Calculated properties

With DFT (r2SCAN), we obtain for intermetallic Nb6MnRu in No. 139 a mean Bader basin volume (Nb) of 16.6 Å³, a mean Bader basin volume (Mn) of 14.5 Å³ and a mean Bader basin volume (Ru) of 20.7 Å³. With r²SCAN+rVV10, we obtain for niobium nickel telluride (NbNiTe5) in No. 63 a mean Bader basin volume (Ni) of 12.4 Å³, a mean Bader basin volume (Nb) of 14.5 Å³ and a mean Bader basin volume (Te) of 31.9 Å³.